Simulation summary

Calculations on Tl4SnSe4 [P2_1/c] with r2SCAN+rVV10 shifted to the HSE06 gap yield a calculated E_onset − E_g of 0.15 eV, an energy at which direct absorption first reaches 10 per micrometre of 2.05 eV, a direct absorption coefficient at 589 nm of 12 per μm and a theoretical maximum power conversion efficiency of a 0.5 μm thick solar cell from direct absorption of 24.4 %. With r²SCAN, we obtain for K3AgO2 [Pnnm] an electron density-of-states effective mass of 0.95 m_0, a 300 K effective density of conduction-band states N_C of 2.3e+19 per cm³, an E_CB2 − E_CB1 of 0.51 eV, a m_h* of 16 m_0, a DOS effective mass m*_DOS (holes) of 23 m_0 and a valence-band effective DOS at room temperature of 2.8e+21 per cm³. Calculations on BiMgRh2O6 [R3] with r²SCAN yield a DOS(E_F) of 0.43 per eV per atom. With r2SCAN+rVV10, we obtain for LaZnSb [P3m1] a solar absorptance of an opaque sample of 51 %, a visible transmittance T_vis at a film thickness of 10 nm of 30 %, a width of the energy range where the principal components of Re ε differ in sign of 0.00 eV and a mean ε2 over 800–2500 nm (interband only, no Drude term) of 22. Calculations on LiBa2GeH [P2_1/m] with r2SCAN+rVV10 yield a ⟨V_Bader⟩(Li) of 4.0 Å^3, a ⟨V_Bader⟩(Ba) of 30.8 Å^3, a ⟨V_Bader⟩(Ge) of 47.0 Å^3 and a ⟨V_Bader⟩(H) of 16.1 Å^3. Calculations on ordered K1.5Na0.5S [Ibam] with r2SCAN+rVV10 yield a ΔH_f of -1.2 eV per atom. With r²SCAN, we obtain for Mg2Ga2Al [P4/mbm] an Im ε_inter at ħω = 0.5 eV of 45, an Im ε_inter at ħω = 0.75 eV of 58, an Im ε_inter at ħω = 1 eV of 30, an Im ε_inter at ħω = 1.25 eV of 22, an Im ε_inter at ħω = 1.5 eV of 28 and an Im ε_inter at ħω = 2 eV of 30. With r²SCAN, we obtain for Ba2CmTaO6 [R-3] a magnitude of the Cm spin magnetic moment with spin-orbit coupling of 6.15 Bohr magnetons. Calculations on C16H18Cl2O2Sn [P-1] with r2SCAN+rVV10 yield a VB1–VB2 splitting of 0.05 eV. With HSE, we obtain for K5Tl3O [Cmcm] a calculated minimum direct band gap of 0.41 eV, a calculated energy gap including spin-orbit interaction of 0.42 eV and a calculated lowest direct energy gap with spin–orbit effects of 0.54 eV. Calculations on Sr12Ag6In [Im-3] with r²SCAN yield a Sr 4d partial density of states at the Fermi level per eV per Sr atom of 0.76, an Ag 4d partial density of states at the Fermi level per eV per Ag atom of 0.021, an In 5s partial density of states at the Fermi level per eV per In atom of 0.005 and an In 5p partial density of states at the Fermi level per eV per In atom of 1.17. Calculations on Ca5GaCl5 [C2/m] with r2SCAN + SOC yield an energy separation of the spin-split valence bands of 0.00 meV, an α (VB spin splitting) of 0.00 eV Å, a SOC-induced conduction-band spin splitting of 0.00 meV and a k-linear conduction-band spin-splitting coefficient of 0.00 eV Å. Calculations on CeSc2WO8 [Cmmm] with r²SCAN yield a cell volume per atom of 13 Å^3/atom. With r²SCAN, we obtain for HgCd5O6 [C2/m] a ħω_p of 0.82 eV, a √⟨v_F²⟩ of 2.73 ×10⁵ m/s, an interconnect figure of merit ρλ of 313 ×10⁻¹⁶ Ω m², a smallest intraband plasma frequency of 0.76 eV, a largest principal plasma frequency of 0.88 eV and a resistivity scaling figure of merit ρλ for the best axis of 235 ×10⁻¹⁶ Ω m². With r²SCAN, we obtain for Cr5Ir [P4/mmm] an Im ε_inter at ħω = 3 eV of 25 and an Im ε_inter at ħω = 5 eV of 13. Calculations on WAlSi [I4mm] with r²SCAN yield a mean Bader charge on tungsten atoms of -1.17 e, a mean Bader charge on aluminum atoms of 1.86 e and a mean Bader charge on silicon atoms of -0.69 e.